[r2SCAN+U] Sr4Ca4Mn7TiO24 (Cm): formation energy = -2.63 eV per atom
[r2SCAN] FeIr5Al4 (P4/mmm): formation energy = -0.87 eV per atom
[r2SCAN+rVV10] Nb3SCl7 (P3m1): formation energy = -1.66 eV per atom
[r2SCAN] Ag5 Ga4 Zn2 (C2/m): formation energy = 0.03 eV per atom
[r2SCAN] Ni1 Pt2 Ru1 (I4/mmm): formation energy = -0.01 eV per atom
[r2SCAN+rVV10] Ca2PbHgCl8 (P2/m): formation energy = -1.93 eV per atom
[r2SCAN] Ca1 O3 Rh1 (P6322): formation energy = -1.86 eV per atom
[r2SCAN+U] O7 P2 U1 (P1): formation energy = -2.88 eV per atom; vs lab value: O7 P2 U1 (α, Pa-3): formation enthalpy = -2852 kJ/mol (298 K)
[r2SCAN+rVV10] Ca2SbBr (C2/c): formation energy = -1.63 eV per atom
[r2SCAN] Li2La3Pb4 (C2/m): formation energy = -0.70 eV per atom
[r2SCAN] Cu9Ag (Cmmm): formation energy = 0.04 eV per atom
[r2SCAN] Na1 O6 Pd1 Sr3 (R-3c): formation energy = -2.13 eV per atom
[r2SCAN] NaInGe (F-43m): formation energy = -0.21 eV per atom
[r2SCAN] Cs2 F6 Hg1 Rb1 (Fm-3m): formation energy = -2.33 eV per atom
[r2SCAN] Al3 Hf3 Pd2 Zn1 (P-62m): formation energy = -0.57 eV per atom
[r2SCAN] Cd1 Hf3 O8 Rb2 (R3m): formation energy = -2.92 eV per atom
[r2SCAN] Al3 Hf5 Zr1 (P63/mcm): formation energy = -0.32 eV per atom
[r2SCAN] BaBi2Ta2O9 (Cmc21): formation energy = -2.58 eV per atom
[r2SCAN] Ca4Rh7P6 (Im-3m): formation energy = -1.01 eV per atom
[r2SCAN] B1 Ca1 Ir1 O5 (P-1): formation energy = -2.00 eV per atom
[r2SCAN+rVV10] Rb2 S3 Sn1 (P-1): formation energy = -1.12 eV per atom
[r2SCAN] Ce1 Ir1 O6 Ra2 (Fm-3m): formation energy = -2.61 eV per atom
[r2SCAN+rVV10] Br6 K1 La1 Sr1 (P-31c): formation energy = -2.21 eV per atom
[r2SCAN+rVV10] Ge2BrF4 (C2): formation energy = -1.97 eV per atom
[r2SCAN+rVV10] Br5 Ce4 Mn1 (C2/m): formation energy = -1.42 eV per atom
[r2SCAN] Au1 In2 Sr2 (C2/m): formation energy = -0.63 eV per atom
[r2SCAN+rVV10] Cs2SrCd2S4 (C2/m): formation energy = -1.42 eV per atom
[r2SCAN] SrSn (Cmcm): formation energy = -0.78 eV per atom
[r2SCAN+rVV10] CaAu2Bi2 (P21/m): formation energy = -0.39 eV per atom
[r2SCAN+rVV10] Br5 Eu2 Rb1 (I4/mcm): formation energy = -2.26 eV per atom
[r2SCAN] Ga5 Mn1 Sc1 (P4/mmm): formation energy = -0.36 eV per atom
[r2SCAN+U] F8 Ni3 Tl2 (C2/m): formation energy = -2.17 eV per atom